Simulation summary

crystal; symmetry; system; method; result; experiment
Ta₁₂InGa₃SnC₈; P3m1, trigonal; -; r2SCAN meta-GGA; "mean surface energy of the equilibrium morphology 1.17 J/m2; area fraction of the dominant facet family in the Wulff shape 60 %; ECS flatness 2.79; Wulff shape elongation 1; Wadell sphericity of the Wulff polyhedron 0.73; formation energy of a 5 nm nanoparticle -0.414 eV per atom"; -
CaY₃Sb₄S₁₂; Pm, monoclinic; -; r2SCAN+rVV10; average volume per atom 23 Å³ per atom; -
α-PbBiVO₅; -; -; HSE06 hybrid DFT; calculated energy gap 4.0 eV; -
Si₅O₄N₄; Pmc2₁, orthorhombic; (010) face; DFT (PBEsol); valence band maximum below the vacuum level 6.7 eV; -
Hf₃Nb₂Si₃; P6₃/mcm, hexagonal; -; r2SCAN meta-GGA; mean E_vac for a set of vacancies 2.66 eV; -
TeO₂ (tellurium(IV) oxide); P3₂21, trigonal; -; HSE06 hybrid DFT; calculated energy gap 4.0 eV; TeO2 (α, P41212): optical gap = 3.75 eV
BiAlWO₆; Pna2₁, orthorhombic; -; r2SCAN meta-GGA; magnetization M 0.0 μB/atom; -
Tm₄MgC₂S₂Br₂; P-3m1, trigonal; -; r2SCAN+rVV10; average volume per atom 20 Å³ per atom; -